First-principles data

At the HSE06 hybrid DFT level, a C atom (bonded to 3 Si at 1.80 to 1.82 Å; 1.9 Å from the defect's centre; 3.4 Å into the 4H-SiC from the interface at the C face (000-1) of 4H-SiC) at interstitial H (charge -1; 2.1 Å into the 4H-SiC from the interface at the C face (000-1) of 4H-SiC) in a stack of nitrided SiO2 on the (0001) and (000-1) faces of 4H-SiC (remark: one small model of the interface) shows an IAO partial charge on C in the ground state of -1.21 e.